First-principles data

- tetragonal Hf₃ScTi₄Sb₄ (space group I4mm): v2-sregTM theoretical band gap 0.00 eV